{"formula": "tetragonal SrTiO3", "sg": "I4/mcm", "case": "Cu on Ti's site, charge -1, spin 1, about C1 symmetry, nucleus: Sr with 12 O at 2.67 to 2.87 Å, 3.34 Å from the atom with the most spin, mean of 6 alike", "xc": "HSE06 hybrid DFT", "remark": "some of the distortion may be the host's own", "⁸⁷Sr QCC (eQV_zz/h) [MHz]": -4.68, "EFG asymmetry parameter η": 0.85, "Voronoi spin population of the atom [electrons]": -0.002, "spin-up minus spin-down s occupation in the atom's PAW sphere [electrons]": -0.001, "N_d↑ − N_d↓ in the atom's PAW sphere [electrons]": -0.001}